DFT results

Formula, Space group, System, Method, Calculated bandgap energy [eV]
Au5Ag2In3, C2/c, "(001) surface, 7.7 Å film", HSE, 0.0
Pt4NiCu5, -, "(100) film, about 13 Å thick (on the ordered crystal's own axes), with Co for the outermost Cu", HSE, 0.0
Ge2LaMgPd2, -, "film, in (10-10) orientation,, slab thickness of about 8 Å, indexed in the ordered cell, Pd atoms nearest the surface replaced with Pt", HISS+SOC, 0.0
ordered Hf0.5Zr0.5SiO4, "I-4m2, #119", -, r²SCAN, 5.3
(1 0 0) Hf5In2 surface, "C2/m, #12", film 18.9 angstroms in thickness, HSE12s, 0.0
(1 1 0) NiRuY2 surface, "Fm-3m, #225", film 7.1 angstroms in thickness, HSEsol, 0.0
Ge2O6Zr, -, "film, in (10-11) orientation,, slab thickness of about 12 Å, indexed in the ordered cell, O atoms nearest the surface replaced with S", HSE, 3.8
ordered AgTe0.25Se0.25S1.5, "P1, #1", -, GGA-PBEsol, 0.9
Mg2AuSn, P4/mmm, "(110) surface, 6.9 Å film", MS-B86bl, 0.0
LaCoC, P21/c, "(010) surface, 9.4 Å film", HSE, 0.0
Ru2Co, P-6m2, "(11-20) surface, 6.6 Å film", r2SCAN+rVV10, 0.0
Nb3MoCN2, Immm, "(100) surface, 6.5 Å film", r²SCAN, 0.0
ordered In0.6Al0.3Ga0.1P, "C2, #5", -, evGW0@r2SCAN, 2.0
Zr4TaC4, I4/m, "(100) surface, 3.6 Å film", HSE, 0.0
Pd2SnTi, "I4/mmm, #139", -, PBEsol+DMFT, 0.0
Sn3Si3N8, Pm, -, TASK, 2.8